With DFT-HSE06, we obtain for Os at the Hf position (Os<sub>Hf</sub>) in monoclinic HfO<sub>2</sub> (P2<sub>1</sub>/c, monoclinic) (charge +2, spin 1, about C1 symmetry, nucleus: O with 1 Os at 2.02 Å and 3 Hf at 2.23 to 2.35 Å, 2.02 Å from the atom with the most spin) an isotropic ¹⁷O hyperfine constant A<sub>iso</sub> of -4.25 MHz, an anisotropic part b of the ¹⁷O hyperfine interaction (A∥ = a<sub>iso</sub> + 2b) of -4.74 MHz, an e²qQ/h for ¹⁷O of -5.73 MHz, a quadrupolar asymmetry parameter η<sub>Q</sub> of 0.34, a local spin population from Voronoi analysis of 0.086 electrons and a net s-electron spin within the atom's projector augmented-wave sphere of 0.001 electrons.
With r2SCAN on HSE06 geometries, we obtain for Hg on Zr's site in monoclinic ZrO2 (P21/c) (charge -1, spin 1/2, about C1 symmetry, nucleus: O with 2 Zr at 2.08 to 2.11 Å and 1 Hg at 2.20 Å, with the most spin) (remark: this charge is never the stable one; in a test radical the isotropic part was over 25% off the all-electron value) an isotropic ¹⁷O hyperfine constant A<sub>iso</sub> of -63.0 MHz and an anisotropic part b of the ¹⁷O hyperfine interaction (A∥ = a<sub>iso</sub> + 2b) of -51.6 MHz.
Calculations on an Al–H defect pair (Al<sub>Zr</sub>–H<sub>i</sub>) in ordered Hf<sub>0.5</sub>Zr<sub>0.5</sub>O<sub>2</sub> (Pc, monoclinic) (polar orthorhombic phase, Hf and Zr in alternate (001) planes, charge +1, spin 1/2, about C1 symmetry, nucleus: O with 1 Zr at 2.04 Å, 1 Hf at 2.11 Å and 1 O at 2.28 Å, with the most spin) with DD-PBE0 on HSE06 geometries (remark: a lower, rearranged state exists) yield an isotropic ¹⁷O hyperfine constant A<sub>iso</sub> of -39.6 MHz, an anisotropic part b of the ¹⁷O hyperfine interaction (A∥ = a<sub>iso</sub> + 2b) of -94.9 MHz, an e²qQ/h for ¹⁷O of -10.2 MHz and a local spin population from Voronoi analysis of 0.600 electrons.
Calculations on Hg on Ga's site in beta-Ga2O3 (C2/m) (charge 0, spin 1/2, on the Ga site with 6 O at a mean 2.00 Å, about C1 symmetry, nucleus: O with 3 Ga at 1.87 to 2.10 Å and 1 Hg at 2.23 Å, 2.23 Å from the atom with the most spin) with r2SCAN on HSE06 geometries (remark: in a test radical the isotropic part was over 25% off the all-electron value) yield an isotropic ¹⁷O hyperfine constant A<sub>iso</sub> of -42.9 MHz and an anisotropic part b of the ¹⁷O hyperfine interaction (A∥ = a<sub>iso</sub> + 2b) of -23.7 MHz.
Calculations on Ga on Al's site next to Zn on Al's site in alpha-Al2O3 (R-3c) (charge +1, spin 1, about C1 symmetry, nucleus: O with 2 Al at 1.85 to 1.94 Å, 1 Zn at 1.92 Å and 1 Ga at 2.08 Å, 2.86 Å from the atom with the most spin) with PBEsol on HSE06 geometries (remark: HSE06, which gave the structure, may spread the hole too far) yield an isotropic ¹⁷O hyperfine constant A<sub>iso</sub> of -6.65 MHz, an anisotropic part b of the ¹⁷O hyperfine interaction (A∥ = a<sub>iso</sub> + 2b) of -13.8 MHz, an e²qQ/h for ¹⁷O of -4.57 MHz and a local spin population from Voronoi analysis of 0.170 electrons.
Calculations on a S–Sn defect pair (S<sub>O</sub>–Sn<sub>Si</sub>) in α-quartz SiO<sub>2</sub> (P3<sub>2</sub>21, trigonal) (charge +1, spin 1/2, about C1 symmetry, nucleus: O with 2 Si at 1.62 Å, 3.3 Å from the atom with the most spin) with PBEsol on HSE06 geometries yield an isotropic ¹⁷O hyperfine constant A<sub>iso</sub> of -5.59 MHz, an anisotropic part b of the ¹⁷O hyperfine interaction (A∥ = a<sub>iso</sub> + 2b) of -2.74 MHz, an e²qQ/h for ¹⁷O of -4.91 MHz and a local spin population from Voronoi analysis of 0.020 electrons.
Calculations on Br at the O position (Br<sub>O</sub>) in c-In<sub>2</sub>O<sub>3</sub> (charge +2, spin 1/2, about C1 symmetry, nucleus: O with 4 In at 2.12 to 2.25 Å, 2.69 Å from the atom with the most spin) with PBEsol on HSE06 geometries yield an isotropic ¹⁷O hyperfine constant A<sub>iso</sub> of -4.79 MHz, an anisotropic part b of the ¹⁷O hyperfine interaction (A∥ = a<sub>iso</sub> + 2b) of -12.1 MHz, an e²qQ/h for ¹⁷O of -2.21 MHz and a local spin population from Voronoi analysis of 0.073 electrons.
Calculations on Ta at the Ti position (Ta<sub>Ti</sub>) in rutile TiO<sub>2</sub> (P4<sub>2</sub>/mnm, tetragonal) (charge 0, spin 1/2, about C2v symmetry, nucleus: O with 3 Ti at 1.86 to 2.03 Å, 2.03 Å from the atom with the most spin, mean of 2 alike, the lower in isotropic coupling's size of 2 such) with PBEsol on HSE06 geometries (remark: the defect's images may have set the spin's place) yield an isotropic ¹⁷O hyperfine constant A<sub>iso</sub> of 3.94 MHz, an anisotropic part b of the ¹⁷O hyperfine interaction (A∥ = a<sub>iso</sub> + 2b) of -1.73 MHz and a local spin population from Voronoi analysis of 0.010 electrons.
With DFT-HSE06, we obtain for a Cu–Na defect pair (Cu<sub>Zn</sub>–Na<sub>Zn</sub>) in B4 ZnO (charge 0, spin 1, about Cs symmetry, nucleus: O with 1 Cu at 1.93 Å and 3 Zn at 1.99 to 2.02 Å, 1.93 Å from the atom with the most spin) an isotropic ¹⁷O hyperfine constant A<sub>iso</sub> of -4.80 MHz, an anisotropic part b of the ¹⁷O hyperfine interaction (A∥ = a<sub>iso</sub> + 2b) of 4.02 MHz, an e²qQ/h for ¹⁷O of 1.00 MHz, a quadrupolar asymmetry parameter η<sub>Q</sub> of 0.08, a local spin population from Voronoi analysis of 0.090 electrons and a net s-electron spin within the atom's projector augmented-wave sphere of 0.002 electrons.
Calculations on a N–Na defect pair (N<sub>O</sub>–Na<sub>Mg</sub>) in rock salt MgO (charge +1, spin 1/2, about Cs symmetry, nucleus: O with 1 N at 1.46 Å and 4 Mg at 2.01 to 2.26 Å, 1.46 Å from the atom with the most spin) with r2SCAN on HSE06 geometries (remark: this charge is never the stable one; in a test radical the isotropic part was over 25% off the all-electron value) yield an isotropic ¹⁷O hyperfine constant A<sub>iso</sub> of -20.1 MHz and an anisotropic part b of the ¹⁷O hyperfine interaction (A∥ = a<sub>iso</sub> + 2b) of -20.4 MHz.
Calculations on Co at the Hf position (Co<sub>Hf</sub>) in HfSiO<sub>4</sub> (I4<sub>1</sub>/amd, tetragonal) (charge +1, spin 3, about C1 symmetry, nucleus: O with 1 Si at 1.72 Å and 1 Hf at 2.41 Å, 2.34 Å from the atom with the most spin) with r2SCAN on HSE06 geometries (remark: a lower, rearranged state exists; the ground state is unsure; in a test radical the isotropic part was over 25% off the all-electron value) yield an isotropic ¹⁷O hyperfine constant A<sub>iso</sub> of -21.2 MHz and an anisotropic part b of the ¹⁷O hyperfine interaction (A∥ = a<sub>iso</sub> + 2b) of -16.1 MHz.
Calculations on a Ge–N defect pair (Ge<sub>Y</sub>–N<sub>O</sub>) in cubic Y<sub>2</sub>O<sub>3</sub> (charge -1, spin 1/2, on the Y site with 6 O at a mean 2.28 Å, about C1 symmetry, nucleus: O with 3 Y at 2.19 to 2.20 Å, 2.9 Å from the atom with the most spin) with r2SCAN on HSE06 geometries (remark: this charge is never the stable one; in a test radical the isotropic part was over 25% off the all-electron value) yield an isotropic ¹⁷O hyperfine constant A<sub>iso</sub> of -25.2 MHz and an anisotropic part b of the ¹⁷O hyperfine interaction (A∥ = a<sub>iso</sub> + 2b) of -5.25 MHz.